DFT results

When bond scission in Co(CH₂CHCH₂)(CO)₃* to give Co(CH₂CHCH₂)(CO)₂* and CO* on Si-terminated CoSi₂(111) with a pre-existing Co adlayer of 6.1 atoms per nm² (periodic surface cell of 1.49 square nanometres) is calculated with rev-vdW-DF2 (remark: the barrier may be far too high, as the path may not begin at the reactant's lowest pose), the d_TS(Co-C), breaking bond is 2.58 Å, the absolute value of the transition-state imaginary frequency, frozen slab is 50 1/cm, the Q_ads^TS (Bader, net) is -0.72 e and the ΔZPE‡ (forward) is 0.00 eV.